Calculated properties

In5Cu2Sc4 (P2/m) / r2SCAN / volume 20.8 Å³/atom
ZnRu2Si (Fm-3m) / HSE06 / calculated band gap 0.00 eV